{"compound": "Gd4O4Se3", "space_group": "Cm", "method": "DFT (r2SCAN)", "ΔH_f [eV atom⁻¹]": -3.04}
{"compound": "Ta2W3Re2", "space_group": "I4/mmm", "method": "DFT-PBEsol", "ΔH_f [eV atom⁻¹]": -0.15}
{"compound": "Na3Mg2SbO6", "space_group": "C2/m", "method": "r2SCAN+rVV10", "ΔH_f [eV atom⁻¹]": -2.30}
{"compound": "BaAu2Sb2 (barium gold antimonide)", "space_group": "P21/m", "method": "DFT (r2SCAN)", "ΔH_f [eV atom⁻¹]": -0.67}
{"compound": "tetragonal Mo2B", "space_group": "I4/mcm", "experiment": "formation enthalpy -106.8 kJ/mol (tetragonal)", "method": "DFT (r2SCAN)", "ΔH_f [eV atom⁻¹]": -0.33}
{"compound": "AgBSe2", "space_group": "I-42d", "method": "r2SCAN+rVV10", "ΔH_f [eV atom⁻¹]": -0.13}
{"compound": "PtVO4 (platinum vanadium oxide)", "space_group": "I41md", "method": "DFT (r2SCAN)", "ΔH_f [eV atom⁻¹]": -1.65}
{"compound": "Ag2HgSiSe3S", "space_group": "Pmn21", "method": "r2SCAN+rVV10", "ΔH_f [eV atom⁻¹]": -0.33}
{"compound": "Ba2ZnGe2O7", "space_group": "P-421m", "method": "hybrid DFT (HSE06)", "ΔH_f [eV atom⁻¹]": -2.26}
{"compound": "CaMg2N2 (calcium magnesium nitride)", "space_group": "P-3m1", "method": "r2SCAN+rVV10", "ΔH_f [eV atom⁻¹]": -1.03}
{"compound": "BaCr2O4 (barium chromium oxide)", "space_group": "Pmmn", "method": "DFT (r2SCAN)", "ΔH_f [eV atom⁻¹]": -2.63}
{"compound": "Y4AlSe3 (yttrium aluminum selenide)", "space_group": "Pm-3m", "method": "DFT (r2SCAN)", "ΔH_f [eV atom⁻¹]": -1.64}
{"compound": "Hf3PbN (hafnium lead nitride)", "space_group": "Cmcm", "method": "DFT (r2SCAN)", "ΔH_f [eV atom⁻¹]": -0.86}
{"compound": "Ca2Pd2Bi intermetallic", "space_group": "Immm", "method": "DFT (r2SCAN)", "ΔH_f [eV atom⁻¹]": -0.79}
{"compound": "Cu4TiSe4", "space_group": "P-43m", "method": "DFT (r2SCAN)", "ΔH_f [eV atom⁻¹]": -0.58}
{"compound": "CsLiZnTe2 (cesium lithium zinc telluride)", "space_group": "I-4m2", "method": "r2SCAN+rVV10", "ΔH_f [eV atom⁻¹]": -1.05}
{"compound": "InS (indium sulfide)", "space_group": "Pnnm", "experiment": "formation enthalpy -138.1 kJ/mol (298.15 K)", "method": "DFT (r2SCAN)", "ΔH_f [eV atom⁻¹]": -0.70}
{"compound": "ZrNb2O6 (zirconium niobium oxide)", "space_group": "P42/mnm", "method": "DFT (r2SCAN)", "ΔH_f [eV atom⁻¹]": -3.02}
{"compound": "Tl2BeGeTe4", "space_group": "I-42m", "method": "r2SCAN+rVV10", "ΔH_f [eV atom⁻¹]": -0.28}
{"compound": "TiSnO4 (titanium tin oxide)", "space_group": "Cmm2", "method": "r2SCAN+rVV10", "ΔH_f [eV atom⁻¹]": -2.65}
{"compound": "MnSbSe2Cl", "space_group": "C2/m", "method": "DFT (r2SCAN)", "ΔH_f [eV atom⁻¹]": -0.81}
{"compound": "alpha-SrSiO3", "experiment": "formation enthalpy -390.6 kcal/mol", "method": "DFT (r2SCAN)", "ΔH_f [eV atom⁻¹]": -3.27}
{"compound": "EuCO3", "space_group": "Pnma", "method": "DFT (r2SCAN)", "ΔH_f [eV atom⁻¹]": -2.38}
{"compound": "CoP2O6", "space_group": "C2/c", "method": "DFT (r2SCAN)", "ΔH_f [eV atom⁻¹]": -2.10}